First-principles data

| Formula | Space group | Method | Result |
|---|---|---|---|
| OsMo2As7 | I4/mmm | r²SCAN+rVV10 | shear modulus 111 GPa; Young modulus 271 GPa |
| AlHgMgCuTe4 | I-4 | r2SCAN | donor level depth EC − ED (hydrogenic model) 13.6 meV; effective Bohr radius of a hydrogenic donor 44.6 Å; static permittivity εs in the screened Coulomb potential of a point charge 11.9 |
| In3Mg2As3Te2 | Imm2 | r²SCAN+rVV10 | volume per atom 30.1 A^3/atom |
| Nb12Sb7Te21 | R3m | r2SCAN | mass per unit volume 7.95 g/cc; energy relative to competing phases 24 meV per atom; cohesive energy 4.02 eV atom⁻¹; N(EF) 0.16 per eV per atom |
| Mg2CaLi4Si2N6 | P-1 | HSEsol | calculated direct band gap 4.47 eV; mass per unit volume 2.76 g/cc; energy relative to competing phases 32 meV per atom |
| RhTe2 | C2/m | r²SCAN+rVV10 | magnetic moment 0.00 Bohr magnetons per atom |
| MoCu3AsSe3 | Pma2 | r2SCAN | ion-clamped dielectric constant (r²SCAN) 8.68 |
| Mo2NiO7 | P-3 | r²SCAN+U+rVV10 | E_form -1.72 eV atom⁻¹ |
| Al14Th6Y2KTe2 | P-6m2 | r2SCAN | volume per atom 25.3 A^3/atom |
| FeBaO4 | Pnma | r²SCAN+U | calculated electronic band gap 1.92 eV |
| MnNi16Si7O32 | P-42m | r²SCAN+U | volume per atom 9.4 A^3/atom |
| Ni2AcB2C | I4/mmm | r2SCAN | K0 161 GPa |